First-principles data

According to RPBE, Al diffusion along the (20-21)[1-210] symmetric tilt grain boundary in hcp Ru (remark: the same calculation in r2SCAN missed its lab check) has a ΔE for moving the solute from its most stable bulk Ru site to the segregation site (negative = downhill) of -0.57 eV.